Computed values

Q: What does PET-OMat-S (machine-learned potential) give for ordered Ge<sub>1.5</sub>Si<sub>1.5</sub>Sb<sub>4</sub> in No. 6?
A: The cell volume per atom is 33.5 A^3/atom.